Q: What does RPBE//rev-vdW-DF2 give for the reaction Ru(dmpd)2* + O* → Ru(CH3C(CH)CHC(CH2)CH3)(dmpd)* + OH* on Ru(0001) precovered with 5.0 O per nm² (1.59 nm² cell, dmpd: 2,4-dimethylpentadienyl) (remark: the clean surface's cell may differ in width)?
A: The transition-state destabilisation relative to the clean surface, both energies referenced to the gas (positive = less stable) is 0.63 eV.